Calculated properties

## Ba2CdAs2 (barium cadmium arsenide) (#72), temperature: 300
Boltzmann equation in PET-MAD, on a structure that the potential relaxed and DFT didn't results
direction-averaged lattice thermal conductivity at 300 K from the phonon BTE with a machine-learning interatomic potential: 0.85 W/m-K
largest eigenvalue of the κ_l tensor at 300 K (MLIP + BTE): 1.09 W/m-K
κ_L along the lowest-κ direction at 300 K (MLIP, BTE): 0.61 W/m-K
ratio of maximum to minimum directional lattice thermal conductivity at 300 K from the Boltzmann transport equation with a machine learning interatomic potential: 1.79
orientation-averaged phonon thermal conductivity at 300 K excluding phonon-isotope scattering (BTE with MLIP force constants): 0.85 W/m-K
MLIP-BTE average phonon linewidth normalized by frequency at 300 K: 4.5 %

## NaAg2AuO2 (Ibam), temperature: 300
Boltzmann equation in PET-MAD, on a structure that the potential relaxed and DFT didn't results
direction-averaged lattice thermal conductivity at 300 K from the phonon BTE with a machine-learning interatomic potential: 2.39 W/m-K
largest eigenvalue of the κ_l tensor at 300 K (MLIP + BTE): 3.19 W/m-K
κ_L along the lowest-κ direction at 300 K (MLIP, BTE): 1.77 W/m-K
ratio of maximum to minimum directional lattice thermal conductivity at 300 K from the Boltzmann transport equation with a machine learning interatomic potential: 1.80
orientation-averaged phonon thermal conductivity at 300 K excluding phonon-isotope scattering (BTE with MLIP force constants): 2.40 W/m-K
MLIP-BTE average phonon linewidth normalized by frequency at 300 K: 2.7 %

## Hg2GeS4 (#111), temperature: 300
Boltzmann equation in PET-MAD, on a structure that the potential relaxed and DFT didn't results
direction-averaged lattice thermal conductivity at 300 K from the phonon BTE with a machine-learning interatomic potential: 1.28 W/m-K
largest eigenvalue of the κ_l tensor at 300 K (MLIP + BTE): 1.33 W/m-K
κ_L along the lowest-κ direction at 300 K (MLIP, BTE): 1.17 W/m-K
ratio of maximum to minimum directional lattice thermal conductivity at 300 K from the Boltzmann transport equation with a machine learning interatomic potential: 1.14
orientation-averaged phonon thermal conductivity at 300 K excluding phonon-isotope scattering (BTE with MLIP force constants): 1.28 W/m-K
MLIP-BTE average phonon linewidth normalized by frequency at 300 K: 4.2 %

## Ba9Ca3La4Sb12 (R3), temperature: 300
Boltzmann equation in PET-MAD, on a structure that the potential relaxed and DFT didn't results
direction-averaged lattice thermal conductivity at 300 K from the phonon BTE with a machine-learning interatomic potential: 0.72 W/m-K
largest eigenvalue of the κ_l tensor at 300 K (MLIP + BTE): 0.79 W/m-K
κ_L along the lowest-κ direction at 300 K (MLIP, BTE): 0.68 W/m-K
ratio of maximum to minimum directional lattice thermal conductivity at 300 K from the Boltzmann transport equation with a machine learning interatomic potential: 1.16
orientation-averaged phonon thermal conductivity at 300 K excluding phonon-isotope scattering (BTE with MLIP force constants): 0.72 W/m-K
MLIP-BTE average phonon linewidth normalized by frequency at 300 K: 2.2 %

## NiAsP7 (#12), temperature: 300
Boltzmann equation in PET-MAD, on a structure that the potential relaxed and DFT didn't results
direction-averaged lattice thermal conductivity at 300 K from the phonon BTE with a machine-learning interatomic potential: 16.61 W/m-K
largest eigenvalue of the κ_l tensor at 300 K (MLIP + BTE): 35.08 W/m-K
κ_L along the lowest-κ direction at 300 K (MLIP, BTE): 5.56 W/m-K
ratio of maximum to minimum directional lattice thermal conductivity at 300 K from the Boltzmann transport equation with a machine learning interatomic potential: 6.31
orientation-averaged phonon thermal conductivity at 300 K excluding phonon-isotope scattering (BTE with MLIP force constants): 16.71 W/m-K
MLIP-BTE average phonon linewidth normalized by frequency at 300 K: 0.6 %

## Li2SrGeS4 (#121), temperature: 300
Boltzmann equation in PET-MAD, on a structure that the potential relaxed and DFT didn't results
direction-averaged lattice thermal conductivity at 300 K from the phonon BTE with a machine-learning interatomic potential: 3.04 W/m-K
largest eigenvalue of the κ_l tensor at 300 K (MLIP + BTE): 3.29 W/m-K
κ_L along the lowest-κ direction at 300 K (MLIP, BTE): 2.53 W/m-K
ratio of maximum to minimum directional lattice thermal conductivity at 300 K from the Boltzmann transport equation with a machine learning interatomic potential: 1.30
orientation-averaged phonon thermal conductivity at 300 K excluding phonon-isotope scattering (BTE with MLIP force constants): 3.08 W/m-K
MLIP-BTE average phonon linewidth normalized by frequency at 300 K: 2.3 %

## LiGaF3 (lithium gallium fluoride) (#162), temperature: 300
Boltzmann equation in PET-MAD, on a structure that the potential relaxed and DFT didn't results
direction-averaged lattice thermal conductivity at 300 K from the phonon BTE with a machine-learning interatomic potential: 3.86 W/m-K
largest eigenvalue of the κ_l tensor at 300 K (MLIP + BTE): 4.35 W/m-K
κ_L along the lowest-κ direction at 300 K (MLIP, BTE): 3.61 W/m-K
ratio of maximum to minimum directional lattice thermal conductivity at 300 K from the Boltzmann transport equation with a machine learning interatomic potential: 1.20
orientation-averaged phonon thermal conductivity at 300 K excluding phonon-isotope scattering (BTE with MLIP force constants): 3.87 W/m-K
MLIP-BTE average phonon linewidth normalized by frequency at 300 K: 5.6 %

## CuAlSi2P4 (#31), temperature: 300
Boltzmann equation in PET-MAD, on a structure that the potential relaxed and DFT didn't results
direction-averaged lattice thermal conductivity at 300 K from the phonon BTE with a machine-learning interatomic potential: 20.02 W/m-K
largest eigenvalue of the κ_l tensor at 300 K (MLIP + BTE): 20.93 W/m-K
κ_L along the lowest-κ direction at 300 K (MLIP, BTE): 18.71 W/m-K
ratio of maximum to minimum directional lattice thermal conductivity at 300 K from the Boltzmann transport equation with a machine learning interatomic potential: 1.12
orientation-averaged phonon thermal conductivity at 300 K excluding phonon-isotope scattering (BTE with MLIP force constants): 20.21 W/m-K
MLIP-BTE average phonon linewidth normalized by frequency at 300 K: 0.7 %